DFT results

According to DFT (PBEsol), a supported Rh5 cluster on SiO₂(101) in the α-cristobalite phase (NH₂ density 4.9 nm⁻²) (lowest form found, unreacted with the surface) (remark: the same calculation in r2SCAN+rVV10 missed its lab check; the surface is metastable, as it has a lower form) has an energy per atom to break the cluster up completely into isolated adatoms on the surface of 1.03 eV, a per-atom energy with the bulk metal as zero of 2.66 eV and a per-atom atomisation energy of the adsorbed cluster into gas-phase atoms, leaving the clean slab of 4.01 eV.